First-principles data

Task: estimate the AK13 result for AgAl5Se8 [P-42m].
Answer: electron effective mass 0.37 m_e

Task: estimate the HSE06+D3 result for Mg2Ga2S2Se3 [P-3m1].
Answer: electron effective mass 0.17 m_e